At the LDA level, Li2PtGa (space group F-43m) shows a formation energy from the elements of -0.67 eV per atom. According to PBE, TaNbP2 (space group Pc) (-0.75% biaxial strain in the (001) plane) has a computed Eg of 0.00 eV. At the PBEsol level, ordered SnS0.5Te0.5 (space group C2/m) shows a volume per atom of 27.3 Å^3/atom. At the HSEsol level, a sheet of WSSe shows a computed direct gap Eg,dir of 2.404 eV.